Simulation summary

We ran DFT-r2SCAN on BCu2InS4 in I-4, #82 and found that its number of electrons in occupied 3d states per Cu atom is 9.8, its centroid of the occupied Cu 3d PDOS (E_VBM = 0) is -1.76 eV, its number of electrons in occupied 5s states per In atom is 1.0, its centroid of the occupied In 5s PDOS (E_VBM = 0) is -7.27 eV, its number of electrons in occupied 5p states per In atom is 1.6 and its number of electrons in occupied 2p states per B atom is 2.3.
We ran DFT-r2SCAN on C2GaHf4Sn in P-6m2, #187 and found that its main component V_zz of the EFG tensor at Ga is -16.7 ×10²¹ V/m², its EFG asymmetry parameter η at the Ga site is 0.00, its magnitude of the Ga quadrupole coupling constant is 68.9 MHz, its highest-frequency Ga NQR line is 34.5 MHz, its main component V_zz of the EFG tensor at Sn is -29.4 ×10²¹ V/m² and its EFG asymmetry parameter η at the Sn site is 0.00.
When La3PaRb3Se8 in R-3m, #166 is calculated with r²SCAN+rVV10, the bulk modulus B is 31 GPa.
When AsClRb4 in I41/amd, #141 is calculated with r²SCAN+rVV10, the main component V_zz of the EFG tensor at Rb is -5.45 ×10²¹ V/m², the EFG asymmetry parameter η at the Rb site is 0.43, the magnitude of the Rb quadrupole coupling constant is 17.6 MHz, the highest-frequency Rb NQR line is 9.07 MHz, the main component V_zz of the EFG tensor at As is -1.18 ×10²¹ V/m² and the EFG asymmetry parameter η at the As site is 0.00.
When the 119Sn Mössbauer parameters of AuIr2Sn4 in R-3m, #166 is calculated with DFT-r2SCAN, the mean isomer shift δ with respect to CaSnO3 or SnO2 is 1.76 mm/s.
We ran DFT-r2SCAN on Sr2P4O12·6H2O in P-1, #2 and found that its E above hull is 25 meV per atom, its E_coh per atom is 4.57 eV/atom and its D_calc is 2.64 g/cm³.
We ran DFT-r2SCAN on Au8BiSn2 in C2/m, #12 and found that its ε′(633 nm) is -20 and its ε″(633 nm) is 20.
When NaNd3GeS7 in P63 is calculated with DFT-r2SCAN, the number of electrons in occupied 5d states per Nd atom is 1.7, the number of electrons in occupied 4s states per Ge atom is 1.2, the centroid of the occupied Ge 4s PDOS (E_VBM = 0) is -9.88 eV, the number of electrons in occupied 4p states per Ge atom is 2.1, the number of electrons in occupied 3p states per S atom is 4.7 and the centroid of the occupied S 3p PDOS (E_VBM = 0) is -1.92 eV.
When GeMg4Pt2Si in P-6m2, #187 is calculated with DFT-r2SCAN, the atomic volume is 17.2 Å^3/atom.
When Zr2Rh2Ga3 in C2/m is calculated with DFT-r2SCAN, the ⟨V_Bader⟩(Zr) is 14.5 Å3, the ⟨V_Bader⟩(Rh) is 20.7 Å3 and the ⟨V_Bader⟩(Ga) is 15.7 Å3.
We ran r²SCAN+rVV10 on C9H20LiN3O2S in P-1, #2 and found that its shear elastic modulus is 4.4 GPa, its Young modulus is 11.6 GPa, its negative ratio of transverse to axial strain is 0.30, its D_calc is 1.25 g/cm³, its bulk modulus (K) is 9.7 GPa and its universal anisotropy index A^U is 1.3.
When AsNa4S8Sc3 in R-3m, #166 is calculated with DFT-r2SCAN, the m*_DOS (electrons) is 1.8 mₑ, the effective conduction band density of states (300 K) is 6.2e+19 cm⁻³, the energy offset of the second conduction band from the first is 0.00 eV, the effective mass of holes is 1.2 mₑ, the hole DOS effective mass is 5.7 mₑ and the 300 K effective density of valence-band states N_V is 3.4e+20 cm⁻³.